Simulation summary

ScZn<sub>2</sub>Al (space group Ama2) was studied in DFT (r2SCAN), where its product of resistivity and electron mean free path along the least favourable axis equals 16.1 ×10⁻¹⁶ Ω m².
Within DFT (r2SCAN), URhIn<sub>5</sub> (space group P4/mmm) is found to have a product of resistivity and electron mean free path along the least favourable axis of 29.3 ×10⁻¹⁶ Ω m².
ZrMnNiSi<sub>2</sub> (space group I-4m2) was studied in DFT (r2SCAN), where its product of resistivity and electron mean free path along the least favourable axis equals 33.3 ×10⁻¹⁶ Ω m².
Within DFT (r2SCAN), Ta7In (space group Cmmm) is found to have a product of resistivity and electron mean free path along the least favourable axis of 17.3 ×10⁻¹⁶ Ω m².